{"compound": "monoclinic ZrO₂", "space_group": "No. 14", "system": "Mg substituting for Zr (Mg_Zr), charge -1, spin 1/2, about C1 symmetry, nucleus: Zr with 7 O at 2.05 to 2.25 Å, 2.25 Å from the atom with the most spin", "method": "HSE06", "remark": "this charge is never the stable one; the isotropic part lacks core polarization", "b(⁹¹Zr) (axial hf coupling, A∥ = a + 2b) [MHz]": 0.56}
{"compound": "ordered Hf₀.₅Zr₀.₅O₂", "space_group": "No. 7", "system": "H-F pair (Hᵢ–F_O), polar orthorhombic phase, Hf and Zr in alternate (001) planes, charge -1, spin 1/2, on the O site with 1 Hf and 2 Zr at a mean 2.11 Å, about C1 symmetry, nucleus: Zr with 6 O at 2.12 to 2.48 Å, 1 F at 2.15 Å and 1 H at 2.16 Å, with the most spin", "method": "DD-PBE0 on HSE06 geometries", "remark": "hardly checked against measurements for such a metal; this charge is never the stable one; the orbital term is left out, and may be large; the isotropic part lacks core polarization", "b(⁹¹Zr) (axial hf coupling, A∥ = a + 2b) [MHz]": -11.8}